the indium gallium aluminum nitride InGaAl2N4 (P3m1) (ε_biax = +1% in the (0001) plane) was studied in PET-OMat-S+D3(BJ) (machine-learned potential), where its energy relative to the unstrained cell equals 2.672 meV/atom and its mean in-plane stress, positive in tension equals 3.514 GPa.

Within PBE+D3(BJ), wurtzite InP (P63mc) (+2% biaxial strain in the (0001) plane) is found to have an energy relative to the unstrained cell of 8.533 meV/atom and a mean in-plane stress, positive in tension of 2.550 GPa.

Within CHGNet 0.3.0 (machine-learned potential), a nanosheet of indium sulfide InS (uniaxial ε = +2.4% along the shortest lattice translation) is found to have an energy relative to the unstrained cell of 1.291 meV/atom and a uniaxial stress, positive in tension of 0.494 N/m.

the hafnium zirconium nitride HfZrN2 (P-6m2) (ε_biax = +1.6% in the (0001) plane) was studied in PET-OMat-S (machine-learned potential), where its energy relative to the unstrained cell equals 10.03 meV/atom and its mean in-plane stress, positive in tension equals 8.268 GPa.

the barium iron niobium oxide Ba2FeNbO6 (P4/mmm) (ε_biax = -3% in the (001) plane) was studied in CHGNet 0.3.0 (machine-learned potential), where its energy relative to the unstrained cell equals 22.67 meV/atom and its mean in-plane stress, positive in tension equals -9.356 GPa.

Zr3CN2 (C2/m) (+2% strain applied along the [100] axis) was studied in SevenNet-l3i5 (machine-learned potential), where its energy relative to the unstrained cell equals 4.639 meV/atom and its uniaxial stress, positive in tension equals 5.835 GPa.

intermetallic Mo6CoAg (Pm-3) ((001) biaxial strain, ε∥ = +1.6%, ε⊥ = 0) was studied in EAM (force field), where its energy relative to the unstrained cell equals 13.96 meV/atom and its mean in-plane stress, positive in tension equals 8.598 GPa.

the lithium indium iridium oxide LiInIr4O8 (F-43m) (ε_biax = -2% in the (001) plane) was studied in PET-MAD-S 1.6 (machine-learned potential), where its energy relative to the unstrained cell equals 5.424 meV/atom and its mean in-plane stress, positive in tension equals -3.615 GPa.

WMo3S6Se2 (P3m1) (ε_biax = +1.5% in the (0001) plane) was studied in PBE+D3(BJ), where its energy relative to the unstrained cell equals 6.257 meV/atom and its mean in-plane stress, positive in tension equals 3.856 GPa.

Within DFT-PBE, the titanium tungsten oxide TiWO5 (Amm2) ((010) biaxial strain, ε∥ = +2.4%, ε⊥ = 0) is found to have an energy relative to the unstrained cell of 21.25 meV/atom and a mean in-plane stress, positive in tension of 10.45 GPa.

Within PET-MAD-S 1.6 (machine-learned potential), C14 ZrOs2 (ε_biax = -1.2% in the (0001) plane) is found to have an energy relative to the unstrained cell of 7.256 meV/atom and a mean in-plane stress, positive in tension of -5.888 GPa.

Within DFT-PBE, the copper germanide Cu3Ge (P-6m2) ((0001) biaxial strain, ε∥ = +1.5%, ε⊥ = 0) (remark: doubtful) is found to have an energy relative to the unstrained cell of 4.329 meV/atom.

Within SevenNet-l3i5 (machine-learned potential), Sn2Si2CGe3 (Amm2) (+1% strain applied along the [010] axis) (remark: doubtful: it relaxed to a cell whose proportions differ from the given one's by over 8%) is found to have an energy relative to the unstrained cell of 0.282 meV/atom and a uniaxial stress, positive in tension of 0.404 GPa.

Within PBE+D3(BJ), the niobium tungsten telluride NbWTe4 (Pmn21) (ε_biax = +1.2% in the (100) plane) (remark: doubtful) is found to have an energy relative to the unstrained cell of 2.677 meV/atom.

Within spline MEAM (force field), hexagonal diamond Si (P63/mmc) ((10-10) biaxial strain, ε∥ = +1%, ε⊥ = 0) is found to have an energy relative to the unstrained cell of 3.372 meV/atom and a mean in-plane stress, positive in tension of 2.703 GPa.

YbNi2SiGe (I4mm) (+4.5% shear strain between [100] and [001]) was studied in PET-OMat-S (machine-learned potential), where its energy relative to the unstrained cell equals 6.303 meV/atom and its shear stress equals 2.933 GPa.